Simulation summary

Task: estimate the DFT (r2SCAN) result for Zn3PtRh2Y3 (space group P-62m, #189).
Answer: Vzz at the Pt nucleus 3.18 ×10²¹ V/m² and EFG asymmetry parameter η at the Pt site 0.00

Task: estimate the DFT (r2SCAN) result for AuSc3C (space group Imma, #74).
Answer: Vzz at the Au nucleus -17.3 ×10²¹ V/m², EFG asymmetry parameter η at the Au site 0.58, Au quadrupolar coupling constant CQ (absolute value) 229 MHz and position of the highest-frequency peak in the gold NQR spectrum 121 MHz

Task: estimate the DFT (r2SCAN) result for PtPd6Sc2 (space group Fmmm, #69).
Answer: Vzz at the Pt nucleus -22.6 ×10²¹ V/m² and EFG asymmetry parameter η at the Pt site 0.22

Task: estimate the DFT (r2SCAN) result for LiHgPdF6 (space group P42nm).
Answer: Vzz at the Hg nucleus -16.1 ×10²¹ V/m² and EFG asymmetry parameter η at the Hg site 0.88